First-principles data

Experiment gives ZnS (F-43m) a formation enthalpy of -205.98 kJ/mol (sphalerite, 298.15 K). r2SCAN+rVV10 predicts that zinc-blende ZnS [F-43m] has a formation energy per atom of -0.98 eV/atom. r2SCAN+U+rVV10 predicts that LiV(HPO4)2 [P21212] has a formation energy per atom of -2.26 eV/atom. r2SCAN+rVV10 predicts that Sc3AsTe3 [P21/m] has a formation energy per atom of -1.44 eV/atom. r2SCAN+U gives Cu2NiTeO6 [Ibca] a formation energy per atom of -1.06 eV/atom. r2SCAN meta-GGA predicts that the manganese germanide Mn8Ge [I4/mmm] has a formation energy per atom of -0.04 eV/atom. r2SCAN meta-GGA gives intermetallic PdAu3In [Cmcm] a formation energy per atom of -0.25 eV/atom. HSE06 hybrid DFT gives the aluminum vanadium oxide Al2V4O9 [P-3c1] a formation energy per atom of -2.87 eV/atom. r2SCAN meta-GGA predicts that the cesium chromium vanadium oxide CsCrV2O7 [P2/c] has a formation energy per atom of -2.52 eV/atom. r2SCAN meta-GGA gives intermetallic LaZnSn [P63/mmc] a formation energy per atom of -0.77 eV/atom. r2SCAN meta-GGA gives Y5ZrN6 [C2/m] a formation energy per atom of -1.98 eV/atom. r2SCAN meta-GGA predicts that Al2SbP [I-42d] has a formation energy per atom of -0.47 eV/atom. r2SCAN meta-GGA gives Ir4ZnB3 [Pmmm] a formation energy per atom of -0.30 eV/atom. HSE06 hybrid DFT predicts that VMo2O6 [P42/mnm] has a formation energy per atom of -2.12 eV/atom. vdW-DF3-opt2 predicts that WSeS [P-6m2] has a formation energy per atom of -0.72 eV/atom. r2SCAN meta-GGA predicts that Ba3WN3 [P63/m] (no spin) has a formation energy per atom of -0.94 eV/atom. rev-vdW-DF2 gives diphosphorus tetrachloride (P2Cl4) [P-1] a formation energy per atom of -0.69 eV/atom. r2SCAN meta-GGA predicts that HfNi4P2 [P42/mnm] has a formation energy per atom of -0.80 eV/atom. Experiment gives GaPO4 (trigonal, P3121) a formation enthalpy of -1413 kJ/mol. r2SCAN meta-GGA gives GaPO4 [C2221] a formation energy per atom of -2.31 eV/atom. r2SCAN meta-GGA gives double perovskite La2ZnPtO6 a formation energy per atom of -2.46 eV/atom. Experiment gives MoO2 (P21/c) a formation enthalpy of -2.035 eV/atom (298 K). r2SCAN+U gives molybdenum dioxide (MoO2) [Pnma] a formation energy per atom of -1.97 eV/atom. r2SCAN meta-GGA predicts that the calcium platinum silicide Ca2PtSi2 [C2/m] has a formation energy per atom of -0.85 eV/atom. r2SCAN meta-GGA predicts that zirconium tin carbide MAX phase has a formation energy per atom of -0.88 eV/atom. vdW-DF-cx predicts that InGeSe [R-3m] has a formation energy per atom of -0.30 eV/atom. r2SCAN meta-GGA predicts that intermetallic CoAl5 [I4/mcm] has a formation energy per atom of -0.23 eV/atom. r2SCAN meta-GGA gives the gallium aluminum oxide GaAlO2 [R-3m] a formation energy per atom of -2.41 eV/atom. r2SCAN meta-GGA gives BaCaBiSbO6 [P222] a formation energy per atom of -2.21 eV/atom. Measurements on IrO2 (P42/mnm) find a formation enthalpy of -249.4 kJ/mol, or -0.8616 eV/atom (tetragonal, 298 K). r2SCAN meta-GGA gives iridium oxide (IrO2) [P42/mnm] a formation energy per atom of -0.95 eV/atom. HSE06 hybrid DFT predicts that the rubidium indium telluride RbInTe2 [I4/mcm] has a formation energy per atom of -0.84 eV/atom. r2SCAN+rVV10 gives the manganese chromium oxide MnCr2O8 [P-3] a formation energy per atom of -1.76 eV/atom. HSE06 hybrid DFT predicts that cubic PbZrO3 [Pm-3m] has a formation energy per atom of -2.48 eV/atom. When KH (Fm-3m) is measured, the formation enthalpy is -14.5 kcal/mol (single crystal). r2SCAN meta-GGA predicts that KH [Fm-3m] has a formation energy per atom of -0.29 eV/atom. r2SCAN meta-GGA gives Th2C2Sb [C2/m] a formation energy per atom of -0.72 eV/atom.